Simulation summary

face-centered cubic Al(110)/cubic antiperovskite Ca3PN(110) contact, fit 2 | r²SCAN+rVV10 with HSE06 band edges (remark: this method failed a lab check: a barrier's change between two metals on one substrate) | Ec − EF at the interface 0.802 eV | EF − Ev at the interface 0.816 eV
hexagonal YB2(10-11)/tetragonal Na2HgO2(001) contact, fit 2 | r²SCAN+rVV10 with HSE06 band edges (remark: this method failed a lab check: a barrier's change between two metals on one substrate) | Ec − EF at the interface 0.577 eV | EF − Ev at the interface 2.21 eV
Ru on Ga2AsSb(001) | r²SCAN with HSE06 band edges (remark: this method failed a lab check: a barrier's change between two contacts on one III–V crystal; this method failed a lab check: a barrier's change between two nitrides or other such compounds on Si or Ge) | Ec − EF at the interface 0.135 eV | EF − Ev at the interface 0.276 eV
P-3m1 Ti2O(10-10) on F-43m BP(110) | r²SCAN+rVV10 with HSE06 band edges (remark: this method failed a lab check: a barrier's change between two metals on one substrate) | Ec − EF at the interface 1.04 eV | EF − Ev at the interface 0.909 eV